Compound, Symmetry, Case, Functional, Remark, Result, experiment
thortveitite-type indium digermanate, C2/m, "substitutional Cr on the Ge site, site fraction 1/8", r2SCAN meta-GGA, -, theoretical widest gap near the Fermi level 1.259 eV; theoretical gap between filled and empty levels 1.213 eV, undoped In2Ge2O7 (C2/m): band gap = 4.43 eV
orthorhombic Cu2La2O5, Pbam, "substitutional Gd on the La site, site fraction 1/8", r2SCAN meta-GGA, "doubtful: the cells may be in different spin or electronic states, so their differences needn't come from the stated change", density of states within about 0.4 eV of the Fermi level 0.170 states/eV per atom, -
monoclinic ordered ZrS1.25Se0.25Te0.5, Pm, "substitutional Br on the S site (site 5 of 5), site fraction 1/15", optB88-vdW, doubtful: it includes the strain energy of another functional's geometry, substitution energy 0.1 eV, -
RhCoCu2Al6, P3m1, -, r2SCAN meta-GGA, -, density of states within about 0.4 eV of the Fermi level 0.332 states/eV per atom, -
rhombohedral Co3PtSc2, R-3m, "neutral interstitial O atom, 24-atom cell, μi = μi(pure element)", MS-PBEl, doubtful: it includes the strain energy of another functional's geometry, formation energy -1.4 eV, -
orthorhombic CuSbSe(010) slab, Pnma, 6.1 Å slab, r2SCAN meta-GGA, -, electron affinity 4.3 eV, -
rhombohedral ordered CdS0.75Se0.25, R3m, -, r2SCAN meta-GGA, -, lattice constant a 4.199 Å; lattice constant c 82.38 Å, -
Sc3Ag2RhGe3, Amm2, -, DFT (PBEsol), doubtful: the cell and its end members may not have kept one structure, energy of mixing from ScRhGe and ScAgGe in the P-62m structure 24.77 meV/atom, -